| formula | symmetry | system | method | remark | result |
|---|---|---|---|---|---|
| FeAsSe | P21/c | (001) surface, 10.8 Å film | r2SCAN+rVV10 | - | EA 5.0 eV |
| Ag<sub>2</sub>CaGeF<sub>8</sub> | Cmmm | (010) facet, 7.6 Å film | MS-B86bl | doubtful: it includes the strain energy of another functional's geometry | specific surface energy 0.0 J/m2 |
| ZrSe<sub>2</sub>Cl<sub>2</sub> | - | F<sub>Cl</sub> in a sheet, 8.33% F | HISS | - | ionization energy 6.7 eV |
| Ni<sub>2</sub>Pt<sub>2</sub>TiHf<sub>2</sub>As<sub>4</sub> | Pm | Cu<sub>Ni</sub> (9-fold site), 1 in 6 | r2SCAN+rVV10 | doubtful: it includes the strain energy of another functional's geometry | substitution energy 0.8 eV |